Computed values

* InGaAlP$_3$ (010) [Cc], 11.9 Å thick: HSE E$_{surf}$ 0.86 J/m^2
* stannite Cu2ZnSiTe4 [I-42m], Sb substituting for Te, 1 in 16: r²SCAN lattice parameter along the a axis 5.960 angstrom, c-axis length 11.96 angstrom, mean dopant-site bond length (CN = 4) 2.555 angstrom, change in average atomic volume -0.313 %
* TaV$_2$N [C2/m]: PET-OMat-S (machine-learned potential) lowest zone-centre optic mode frequency (negative when imaginary) 168.3 cm-1
* molybdenum diphosphide [Cmc2$_1$], Cd$_{\mathrm{Mo}}$ center, sublattice concentration 1/12: HSE average DOS within approximately ±0.4 eV of the Fermi level 0.150 states/eV per atom
* ScAgGa [Immm], (100) surface, 4.5 Å film: SevenNet-0 (machine-learned potential) E$_{surf}$ 1.11 J/m^2
* Ta4C2SbAs [P-6m2], Si substituting for As, 1 in 4: r²SCAN+D3(BJ)-ATM+SOC substitutional energy 0.53 eV
* NbCo$_7$ [Fm$\bar{3}$m], Ti$_{\mathrm{Nb}}$ center, sublattice concentration 1/4: PBEsol+DMFT largest long-lived d-shell local moment in the paramagnetic state 0.698 Bohr magnetons, largest instantaneous d-shell moment m$_{inst}$ 1.736 Bohr magnetons
* HgZnSeTe [Pmn21], (100) surface, 6.4 Å film: r²SCAN average nearest-neighbor distance 2.531 angstrom, vertical distance between the film's topmost and bottommost nuclei 5.027 angstrom, minimum distance between any two atoms 2.393 angstrom
* SrGeTeO$_6$ (11$\bar{2}$0) [P312], 10.2 Å thick: HSE12s electron affinity 4.29 eV
* Hf$_2$ZrTiSe$_8$ [C2/m], two-dimensional (2D) nanosheet, 1-layer: r²SCAN+D3(BJ) ionization potential (IP) 5.78 eV
* Ba$_3$EuTi$_4$O$_{10}$ [I4/mmm]: HSEsol average DOS within approximately ±0.4 eV of the Fermi level 0.200 states/eV per atom, DOS spin polarization near E$_F$ 34.40 %, largest on-site spin moment 6.901 Bohr magnetons
* Al$_5$NAs$_4$ (010) [Cm], 3.8 Å thick: HISS theoretical lowest direct bandgap 3.103 eV
* IrBiTe [P2$_1$3]: PET-OMAD-S (machine-learned potential) formation energy from the elements -0.22 eV per atom
* MoNiAs [P$\bar{6}$2m]: r²SCAN+rVV10 average DOS within approximately ±0.2 eV of the Fermi level 0.777 states/eV per atom
* Mn$_2$FePtNi$_4$ [Cmmm]: LDA (remark: doubtful: it includes the strain energy of another functional's geometry) mixing energy relative to Mn$_3$PtNi$_4$ and Fe$_3$PtNi$_4$ in the Cmmm structure 25.65 meV/atom
* CsK11Ga12H12 [P1], far pair: HISS (remark: doubtful) theoretical HOMO-LUMO gap 0.179 eV
* low cristobalite (silicon(IV) oxide), (001)-oriented surface, 12.3 Å thick: HSE E$_{surf}$ 2.14 J/m^2 [lab value: SiO2 (amorphous): mean surface energy 0.259 J/m² (296 K, surface in air, HF solution calorimetry)]
* Ta2CuPtPd12 [I4/mmm]: r²SCAN average DOS within approximately ±0.4 eV of the Fermi level 0.629 states/eV per atom
* TiPdCuIn [F-43m], neutral Ti-on-Pd antisite, 32-atom cell, from the pure elements: HSE (remark: doubtful: it includes the strain energy of another functional's geometry) energy of formation 2.61 eV
* Ga$_4$N$_3$As [Pm], V$_{\mathrm{N}}^{0}$ center (site 3 of 3), 32-atom supercell, referenced to the pure elements: GGA-PBEsol energy of formation 1.57 eV
* CaPb2Te3 [Immm], (010) surface, 6.4 Å film: HSE electron affinity 2.89 eV
* ilmenite-type CoMnO$_3$, vanadium incorporated on the Mn sublattice, sublattice concentration 1/8: HSE (remark: doubtful: it includes the strain energy of another functional's geometry) substitutional energy -2.40 eV
* Fe4CoGe2 [R-3m], Au substituting for Fe (next to 3 Co, 7 Fe and 4 Ge), 1 in 16: PET-OMat-S (machine-learned potential) substitutional energy 1.22 eV
* Hf$_3$PtS$_4$Te$_4$ [P2/m], two-dimensional (2D) nanosheet, 1-layer: MS-PBEl (remark: doubtful: it includes the strain energy of another functional's geometry) formation energy from the elements -0.85 eV per atom
* BaRhPd$_2$Ga$_4$ (11$\bar{2}$0) [R$\bar{3}$m], 10.6 Å thick: r²SCAN average DOS within approximately ±0.2 eV of the Fermi level 0.601 states/eV per atom
* BaRh2Zn [R3m], (11-20) surface, 4.4 Å film: GGA-PBEsol WF 3.92 eV
* Sr$_2$AuSb [P4/mmm]: SOGGA average DOS within approximately ±0.4 eV of the Fermi level 0.331 states/eV per atom
* HfFeB$_4$ [Cmmm], S$_{\mathrm{B}}$ center (site 2 of 3), sublattice concentration 1/16: LDA average DOS within approximately ±0.4 eV of the Fermi level 0.385 states/eV per atom
* Mg$_4$PdAu$_2$, slab model of the (0001) surface, ~15 Å thick, indexed on the ordered crystal's axes, outermost Mg replaced by Cd: rev-vdW-DF2 WF 4.30 eV
* diyttrium triselenide [C2/m]: HSE theoretical widest DOS gap near the Fermi level E$_F$ 2.032 eV, theoretical HOMO-LUMO gap 2.032 eV
* Mn$_2$Ge, slab model of the (10$\bar{1}$0) surface, ~14 Å thick, outermost Mn replaced by Fe: HSE magnetic moment 2.24 μB per atom
* UPS [P4/nmm], V$_{\mathrm{P}}^{0}$ center, 24-atom host supercell: HSE12 largest on-site spin moment 2.352 Bohr magnetons